Simulation summary

When SrMnSb$_{2}$ in Pnma is calculated with DFT (PBE), the net spin moment is 0.00 μ_B/atom. When MgNi$_{3}$Be$_{2}$ in P6/mmm is calculated with r2SCAN meta-GGA, the net spin moment is 0.00 μ_B/atom. When Cs$_{2}$PbSnI$_{6}$ in Fm$\bar{3}$m is calculated with HSEsol, the net spin moment is 0.00 μ_B/atom. When sodium manganese(III) oxide (NaMnO$_{2}$) in I4$_{1}$/a is calculated with DFT (PBE), the net spin moment is 0.00 μ_B/atom. We ran r2SCAN meta-GGA on Mg4H(BH4)7 in C2 and found that its net spin moment is 0.00 μ_B/atom. We ran r2SCAN meta-GGA on Ta$_{2}$V$_{3}$Os$_{3}$ in Pm and found that its net spin moment is 0.00 μ_B/atom. We ran rev-vdW-DF2 on IrSeI in C2/m and found that its net spin moment is 0.00 μ_B/atom. When InF in P4/nmm is calculated with r2SCAN+U, the net spin moment is 0.00 μ_B/atom. We ran r2SCAN+rVV10 on TiMnRh$_{2}$ in Fm$\bar{3}$m and found that its net spin moment is 1.23 μ_B/atom. When Cs$_{2}$Cd$_{3}$Nb$_{2}$S$_{9}$ in P1 is calculated with r2SCAN meta-GGA, the net spin moment is 0.00 μ_B/atom. When ZnMo$_{2}$Re$_{2}$S$_{8}$ in Imm2 is calculated with r2SCAN meta-GGA, the net spin moment is 0.00 μ_B/atom. When VMo in Cmmm is calculated with r2SCAN meta-GGA, the net spin moment is 0.00 μ_B/atom. When Gd$_{4}$AuBi$_{3}$ in Pm$\bar{3}$m is calculated with r2SCAN meta-GGA, the net spin moment is 3.75 μ_B/atom. We ran HSE06 hybrid DFT on NaLi$_{2}$PS$_{4}$ in P$\bar{4}$2m and found that its net spin moment is 0.00 μ_B/atom. When Rb$_{2}$KCuCl$_{6}$ in P2$_{1}$/c is calculated with r2SCAN+rVV10, the net spin moment is 0.00 μ_B/atom. When LiFeF$_{4}$ in Pnc2 is calculated with r2SCAN+U, the net spin moment is 0.00 μ_B/atom.